DFT results

CNH2 adsorbed on Ru(0001)
functional: optB88-vdW//rev-vdW-DF2
remark: the same calculation in rev-vdW-DF2 missed its lab check
formation energy (against CH4(g), NH3(g) and H2(g)): 0.54 eV

one extra H2O molecule (intact or dissociated into two OH groups) in amorphous In-Ga-Zn-O (In:Ga:Zn = 1:1:4), at a site beside a void where it rests at charge 0 as two hydroxyls, with O bonded to Zn at 2.11 Å, In at 2.26 Å, and O bonded to Zn at 1.97 Å, Zn at 2.08 Å, Zn at 2.18 Å, Fermi level at the conduction band minimum, against water vapour
functional: HISS
remark: a learned potential made the glass; not checked against measurements, and a related check on crystals missed; without dispersion; one site in one model; includes a lasting rearrangement of the glass
formation energy (charge 0): -1.19 eV

HCOO adsorbed on Mo(110) precovered with 5.3 Cl per nm², 1.12 nm² cell
functional: r²SCAN+rVV10//rev-vdW-DF2
remark: the same calculation in rev-vdW-DF2 missed its lab check on clean surfaces; the layer rearranges into a higher form than its reference, and a lower one may exist
formation energy (against H2O(g), CH4(g) and H2(g)): 0.33 eV
change in adsorption energy from the clean surface (positive if weaker): 0.43 eV

NH adsorbed on Si-terminated CoSi2(111)
functional: RPBE//rev-vdW-DF2
remark: the same calculation in rev-vdW-DF2 missed its lab check
formation energy (against NH3(g) and H2(g)): 0.66 eV

Sc(MeCp)2 adsorbed on Al/Sc-terminated Al3Sc(111)
functional: optB88-vdW//rev-vdW-DF2
remark: the same calculation in rev-vdW-DF2 missed its lab check
formation energy (against Sc(s), CH4(g) and H2(g)): 8.80 eV

Ta(NH)F adsorbed on N-terminated ε-TaN(10-11)
functional: rev-vdW-DF2
remark: this method missed its lab check
formation energy (against Ta(s), HF(g), NH3(g) and H2(g)): -3.28 eV

CH2CHCHC_ads on platinum (111)
functional: r²SCAN+rVV10//rev-vdW-DF2
remark: the same calculation in rev-vdW-DF2 missed its lab check
formation energy (against CH4(g) and H2(g)): 3.54 eV

O adatom on Rh(111) precovered with 5.1 O atoms per nm², 1.57 nm² surface supercell
functional: rev-vdW-DF2
remark: this method missed its lab check on clean surfaces
formation energy (against H2O(g) and H2(g)): 0.74 eV

one added water molecule (whole or as two hydroxyls) in amorphous Ga-Zn oxide (Ga:Zn = 1:5), at a site beside a void where it rests at charge 0 as two hydroxyls, with O bonded to Zn at 2.02 Å, Zn at 2.03 Å, Zn at 2.22 Å, and O bonded to Zn at 1.99 Å, Zn at 2.03 Å, Zn at 2.08 Å, Fermi level at the conduction band minimum, against water vapour
functional: HISS
remark: a learned potential made the glass; not checked against measurements, and a related check on crystals missed; without dispersion; one site in one model; includes a lasting rearrangement of the glass
formation energy (charge 0): -1.56 eV

fluorine incorporated in place of oxygen in a low-density amorphous InGaZnO4 network (mass density 5.53 g/cm³), host O site with Ga/Zn/In/In neighbours originally at 1.86/1.94/2.32/2.40 Å, E_F at CB minimum, w.r.t. ½F2 and ½O2
functional: DD-PBE0
remark: a learned potential made the glass; not checked against measurements; one site in one model
formation energy (charge +1): -0.28 eV
formation energy (charge -1): -0.07 eV

CHCHCHC on the N/Ti-terminated (100) surface of TiN
functional: RPBE//rev-vdW-DF2
remark: the same calculation in rev-vdW-DF2 missed its lab check
formation energy (against CH4(g) and H2(g)): 7.33 eV

Ir(PF3)4_ads on iridium (111)
functional: RPBE//rev-vdW-DF2
remark: the same calculation in rev-vdW-DF2 missed its lab check; some starts fell apart, so it may be short-lived
formation energy (against Ir(s), HF(g), PH3(g) and H2(g)): -4.32 eV

interstitial H near the interface of SiO2 on Si(110), 0.0 Å into the Si from interface 2, bonded to 1 O at charge +1, bonded to 1 Si at charge -1, Fermi level at the VBM of Si, against H2 molecules
functional: r2SCAN
remark: one site in one model; its depth differs with its charge; not checked against measurements
formation energy (charge +1): 0.71 eV

amorphous indium gallium zinc oxide (In:Ga:Zn = 1:4:1 in atomic ratio) with interstitial oxygen, at a site where it rests at charge 0 as a peroxide ion, with O bonded to Ga at 1.85 Å, and O bonded to Ga at 1.87 Å, Ga at 2.26 Å, Fermi level at the conduction band minimum, against ½O2
functional: HISS
remark: a learned potential made the glass; not checked against measurements, and a related check on crystals missed; one site in one model; includes a lasting rearrangement of the glass
formation energy (charge -2): -2.71 eV

CH3C(N)NCHO_ads on copper (111)
functional: rev-vdW-DF2
remark: this method missed its lab check
formation energy (against CH4(g), NH3(g), H2O(g) and H2(g)): 4.50 eV

CH3NC(CH3)NCH adsorbed on Ru/Si-terminated CsCl-type RuSi(110)
functional: r²SCAN+rVV10//rev-vdW-DF2
remark: the same calculation in rev-vdW-DF2 missed its lab check
formation energy (against CH4(g), NH3(g) and H2(g)): 5.12 eV

CNC(CH₃)NC adsorbed on the Ni(111) surface
functional: r²SCAN+rVV10//rev-vdW-DF2
remark: the same calculation in rev-vdW-DF2 missed its lab check
formation energy (against CH4(g), NH3(g) and H2(g)): 5.89 eV

Mo/N-terminated β-Mo2N(001) with adsorbed Mo(CO)5
functional: r²SCAN+rVV10//rev-vdW-DF2
remark: the same calculation in rev-vdW-DF2 missed its lab check
formation energy (against Mo(s), CH4(g), H2O(g) and H2(g)): 6.55 eV

atomic Cu adsorbed on Al-terminated θ-CuAl2(001) precovered with 8.2 Cl per nm², 1.46 nm² surface supercell
functional: optB88-vdW//rev-vdW-DF2
remark: the same calculation in rev-vdW-DF2 missed its lab check on clean surfaces; the surface itself rearranges; an adsorbed atom has sunk below the surface
formation energy (against Cu(s)): -0.56 eV
change in adsorption energy from the clean surface (positive if weaker): -0.92 eV

atomic H adsorbed on Si-terminated TaSi2(10-12)
functional: RPBE//rev-vdW-DF2
remark: the same calculation in rev-vdW-DF2 missed its lab check
formation energy (against H2(g)): -0.22 eV

SiHOH adsorbed on W(110)
functional: r²SCAN+rVV10//rev-vdW-DF2
remark: the same calculation in rev-vdW-DF2 missed its lab check
formation energy (against H2O(g), SiH4(g) and H2(g)): -3.12 eV

Al(C2H5)3F on the Al/Rh-terminated (110) surface of RhAl
functional: RPBE//rev-vdW-DF2
remark: the same calculation in rev-vdW-DF2 missed its lab check; a bond is so stretched that an adsorbate may be little more than its pieces
formation energy (against Al(s), CH4(g), HF(g) and H2(g)): 4.07 eV

amorphous indium gallium zinc oxide (In:Ga:Zn = 1:3:6 in atomic ratio) with interstitial oxygen, at a site where it rests at charge 0 as a peroxide ion, with O bonded to Ga at 1.93 Å, Ga at 1.95 Å, and O bonded to Zn at 1.97 Å, Zn at 2.05 Å, Fermi level at the conduction band minimum, against ½O2
functional: DD-PBE0
remark: a learned potential made the glass; not checked against measurements, and a related check on crystals missed; a single hole may be bound too weakly; one site in one model; includes a lasting rearrangement of the glass
formation energy (charge -1): -0.62 eV

amorphous indium gallium zinc oxide (In:Ga:Zn = 2:1:1 in atomic ratio) with interstitial hydrogen, mean over 5 sites with 1 In + 1 Ga around the site, Fermi level at the conduction band minimum, against ½H2
functional: HSE06
remark: a learned potential made the glass; not checked against measurements
formation energy (charge -1, counting only the hydride at -1): 1.20 eV